Calculated properties

Within PBEsol, a (001) slab of Sr<sub>2</sub>Sn (space group Pnma) (10.0 Å thick film) is found to have an ionization energy of 2.63 eV.
Within r2SCAN, a neutral Ca vacancy (16-fold site) in Ca3Pt7Al2 (space group C2/m) (36-atom cell) (remark: doubtful: a label or description may not fit the structure that was computed) is found to have a mean outward shift of the defect site's first shell of neighbours of -0.182 Å.
A neutral indium monovacancy (VIn) in AgInSn (space group P2/m) (calculated in a cell of 24 atoms) was studied in r2SCAN, where its mean outward shift of the defect site's first shell of neighbours equals -0.102 Å and its largest shift of a host atom equals 0.215 Å.
Within PBEsol, the (11-20) surface of Hf2AlN (space group R-3m) (6.3 Å film) is found to have a surface energy of 2.15 J/m2.